SnPtTe [P213] by r2SCAN -> total magnetic moment per atom 0.00 μB/atom
Zn8Mg31GeO40 [P4/m] by r2SCAN -> total magnetic moment per atom 0.00 μB/atom
Ca7MgV4O12 [P3m1] by HSE06 -> total magnetic moment per atom 0.00 μB/atom
Ba5Ta24O66B [P1] by r2SCAN (remark: the magnetic order is undecided) -> total magnetic moment per atom 0.01 μB/atom
Ac3SbP2 [Immm] by r2SCAN+rVV10 -> total magnetic moment per atom 0.00 μB/atom
GaSn4Bi [P-3m1] by r2SCAN -> total magnetic moment per atom 0.00 μB/atom
Al7PbTl3S13 [R3c] by r2SCAN -> total magnetic moment per atom 0.00 μB/atom
SnHfS4 [P2/m] by HSE06+D3 -> total magnetic moment per atom 0.00 μB/atom
W3HgBi4O16 [Cc] by r2SCAN -> total magnetic moment per atom 0.00 μB/atom
CuAu-I-type platinum manganese by r2SCAN -> total magnetic moment per atom 0.00 μB/atom
Zr3ScO4 [Pm-3m] by r2SCAN -> total magnetic moment per atom 0.00 μB/atom
AlZnRh2 [Fm-3m] by r2SCAN -> total magnetic moment per atom 0.00 μB/atom